Computed values

optB88-vdW//rev-vdW-DF2 run on reaction MoH2Cp2* → MoHCp2* + H* on Mo(321) (remark: this method puts whole depositions too far uphill) finished: energy of reaction with all species adsorbed separately = -1.01 eV
rev-vdW-DF2 run on surface reaction C2H5* + O* ⟶ C2H4* + OH* on the Ru(0001) slab (remark: not checked against measurements) finished: energy of reaction with all species adsorbed separately = 0.27 eV